First-principles data

Within DFT (r2SCAN), an O atom (bonded to 2 In and 1 Zn; 3.64 Å from the defect) at interstitial H (charge +1; as a hydroxyl; nearest metals In at 2.6 Å, In at 2.7 Å, Zn at 2.9 Å, In at 2.9 Å and In at 3.1 Å) in amorphous In-Ga-Zn-O (In:Ga:Zn = 3:1:1) (remark: such values missed their lab check; a learned potential made the glass) is found to have a NQCC C_Q for ¹⁷O of 4.71 MHz and an EFG asymmetry parameter η of 0.72.